| compound | case | theory | remark | result |
|---|---|---|---|---|
| amorphous InGaZnO4 | O atom (neighbours Ga at 1.85 Å (which has 4 O), Zn at 2.05 Å (4 O), In at 2.20 Å (5 O), Zn at 2.26 Å (4 O); 2.93 Å from the defect) at an O vacancy holding one H (charge +1; as H on metal; the missing O was bonded to 2 Ga and 1 Zn; nearest metals Ga at 1.9 Å, Zn at 2.4 Å, Ga at 2.9 Å, Ga at 3.0 Å and In at 3.5 Å) | HSE06 on r2SCAN geometries | such values missed their lab check; a learned potential made the glass | quadrupole coupling C_Q of ¹⁷O -1.71 MHz; field-gradient asymmetry η 0.19 |
| amorphous ternary oxide containing indium and zinc in a mole ratio of 1 to 5 | O atom (bonded to 4 Zn at 1.92 to 2.12 Å) (the lower in coupling of 2 such), quenched structure 1, no defects | r2SCAN | such values missed their lab check; a learned potential made the glass | quadrupole coupling C_Q of ¹⁷O -1.69 MHz; field-gradient asymmetry η 0.74 |
| amorphous oxide with a metal composition of In:Ga:Zn = 3:1:2 | O atom (bonded to 2 Ga and 1 Zn at 1.84 to 2.02 Å), quenched structure 6, no defects | r2SCAN with semicore states | such values missed their lab check; a learned potential made the glass | quadrupole coupling C_Q of ¹⁷O -3.01 MHz |
| amorphous oxide with a metal composition of In:Ga:Zn = 2:1:1 | O atom (bonded to 1 In, 1 Ga and 2 Zn; 3.32 Å from the defect) at an O vacancy (charge 0; the missing O was bonded to 3 In and 1 Zn; nearest metals Zn at 1.7 Å, In at 2.1 Å, In at 2.1 Å, In at 2.6 Å and In at 3.5 Å) | r2SCAN | such values missed their lab check; a learned potential made the glass; the sign means little, as η is near 1 | quadrupole coupling C_Q of ¹⁷O 2.40 MHz; field-gradient asymmetry η 0.91 |
| amorphous oxide with a metal composition of In:Ga:Zn = 1:1:2 | O atom (bonded to 1 In, 1 Ga and 2 Zn; 3.41 Å from the defect) at interstitial H (charge -1; as a hydroxyl; nearest metals Zn at 2.5 Å, Zn at 2.5 Å, Zn at 2.6 Å, Ga at 2.7 Å and In at 2.8 Å) | LAK on r2SCAN geometries | such values missed their lab check; a learned potential made the glass; metals trap two of the electrons, and in HSE06 such forms are almost never as stable as charge +1; includes a lasting rearrangement of the glass | quadrupole coupling C_Q of ¹⁷O 3.60 MHz |
| amorphous oxide with a metal composition of In:Ga:Zn = 5:1:3 | O atom (bonded to 3 In at 2.06 to 2.18 Å), quenched structure 3, no defects | HSE06 on r2SCAN geometries | such values missed their lab check; a learned potential made the glass | quadrupole coupling C_Q of ¹⁷O 5.17 MHz |
| amorphous In-Ga-Zn oxide (In:Ga:Zn = 3:2:1) | O atom (bonded to 2 In and 1 Zn; 3.25 Å from the defect) at an O vacancy (charge 0; the missing O was bonded to 2 In and 2 Ga; nearest metals In at 2.1 Å, In at 2.1 Å, Ga at 2.1 Å, Ga at 2.4 Å and In at 3.5 Å) | HSE06 on r2SCAN geometries | such values missed their lab check; a learned potential made the glass | quadrupole coupling C_Q of ¹⁷O 4.46 MHz |
| amorphous oxide with a metal composition of In:Ga:Zn = 1:3:2 | O atom (bonded to 2 In, 1 Ga and 1 Zn at 1.94 to 2.37 Å), quenched structure 4, no defects | HSE06 on r2SCAN geometries | such values missed their lab check; a learned potential made the glass | quadrupole coupling C_Q of ¹⁷O 4.76 MHz |
| amorphous oxide with a metal composition of In:Ga:Zn = 1:2:1 | O atom (bonded to 2 Ga and 1 Zn at 1.90 to 1.96 Å), quenched structure 1, no defects | r2SCAN | such values missed their lab check; a learned potential made the glass | quadrupole coupling C_Q of ¹⁷O -5.31 MHz; field-gradient asymmetry η 0.65 |
| amorphous oxide with a metal composition of In:Ga:Zn = 1:1:4 | O atom (bonded to 1 In and 3 Zn at 1.95 to 2.12 Å), quenched structure 4, no defects | HSE06 on r2SCAN geometries | such values missed their lab check; a learned potential made the glass | quadrupole coupling C_Q of ¹⁷O 1.32 MHz |
| amorphous ternary oxide containing gallium and zinc in a mole ratio of 1 to 5 | O atom (bonded to 2 Ga and 1 Zn; 3.29 Å from the defect) at interstitial H (charge -1; as H on metal; nearest metals Zn at 1.7 Å, Zn at 2.0 Å, Zn at 2.2 Å, Zn at 3.0 Å and Ga at 3.2 Å) | HSE06 on r2SCAN geometries | such values missed their lab check; a learned potential made the glass; usually not the lowest form at this charge | quadrupole coupling C_Q of ¹⁷O 5.34 MHz |
| amorphous ternary oxide containing indium and gallium in a mole ratio of 1 to 2 | O atom (bonded to 2 In and 1 Ga; to 3 In and 1 Ga without the defect; 2.10 Å from the defect) at interstitial H (charge -1; as a hydroxyl; nearest metals Ga at 2.4 Å, In at 2.5 Å, In at 2.8 Å, Ga at 2.9 Å and Ga at 3.0 Å) | LAK on r2SCAN geometries | such values missed their lab check; a learned potential made the glass; it may ionize in a larger cell; metals trap two of the electrons, and in HSE06 such forms are almost never as stable as charge +1 | quadrupole coupling C_Q of ¹⁷O 2.28 MHz |